At the r2SCAN+rVV10 with HSE06 band edges level, a WSe2/WSi2N4 heterobilayer (remark: this method failed a lab check: barrier for holes) shows a hole barrier from the lower sheet into the upper of -0.482 eV.

According to r2SCAN+rVV10 with HSE06 band edges, a ZrSSe/HfSe2 heterobilayer (remark: this method failed a lab check: barrier for holes) has a hole barrier from the lower sheet into the upper of 0.433 eV.

At the r2SCAN+rVV10 with HSE06 band edges level, a PtTeSe/WTe2 heterobilayer (remark: this method failed a lab check: barrier for holes) shows a hole barrier from the lower sheet into the upper of 0.680 eV.

At the r2SCAN+rVV10 with HSE06 band edges level, a BiOI/MoO3 heterobilayer (remark: unreliable, as it has next to no gap; this method failed a lab check: barrier for holes) shows a hole barrier from the lower sheet into the upper of -2.28 eV.

According to r2SCAN+rVV10 with HSE06 band edges, MoSe2 on MoTe2 (remark: this method failed a lab check: barrier for holes) has a hole barrier from the lower sheet into the upper of 0.472 eV.

At the r2SCAN+rVV10 with HSE06 band edges level, MoTeS on WTe2 (remark: unreliable, as it has next to no gap; this method failed a lab check: barrier for holes) shows a hole barrier from the lower sheet into the upper of 1.36 eV.

According to r2SCAN+rVV10 with HSE06 band edges, MoTeS on Mo0.25W0.75Te2 (remark: unreliable, as it has next to no gap; this method failed a lab check: barrier for holes) has a hole barrier from the lower sheet into the upper of 1.25 eV.

At the r2SCAN+rVV10 with HSE06 band edges level, ZrSeS on MoTe2 (remark: this method failed a lab check: barrier for holes) shows a hole barrier from the lower sheet into the upper of 1.02 eV.

At the r2SCAN+rVV10 with HSE06 band edges level, a PtTeS/WSSe heterobilayer (remark: unreliable, as it has next to no gap; this method failed a lab check: barrier for holes) shows a hole barrier from the lower sheet into the upper of 1.05 eV.

According to r2SCAN+rVV10 with HSE06 band edges, a HfSSe/PdS2 heterobilayer (remark: this method failed a lab check: barrier for holes) has a hole barrier from the lower sheet into the upper of -0.0322 eV.

According to r2SCAN+rVV10 with HSE06 band edges, a ZrSSe/PtSTe heterobilayer (remark: unreliable, as it has next to no gap; this method failed a lab check: barrier for holes) has a hole barrier from the lower sheet into the upper of 1.12 eV.

According to r2SCAN+rVV10 with HSE06 band edges, a HfS2/WSeS heterobilayer (remark: this method failed a lab check: barrier for holes) has a hole barrier from the lower sheet into the upper of 0.966 eV.

According to r2SCAN+rVV10 with HSE06 band edges, a WTeS/W0.5Mo0.5Se2 heterobilayer (remark: this method failed a lab check: barrier for holes) has a hole barrier from the lower sheet into the upper of 0.578 eV.

According to r2SCAN+rVV10 with HSE06 band edges, a Sb2Te2Se/antimonene heterobilayer (remark: this method failed a lab check: barrier for holes) has a hole barrier from the lower sheet into the upper of 0.306 eV.

At the r2SCAN+rVV10 with HSE06 band edges level, WSSe on MoSSe (remark: this method failed a lab check: barrier for holes) shows a hole barrier from the lower sheet into the upper of -0.355 eV.

At the r2SCAN+rVV10 with HSE06 band edges level, ZrSeS on ZrS2 (remark: this method failed a lab check: barrier for holes) shows a hole barrier from the lower sheet into the upper of -0.743 eV.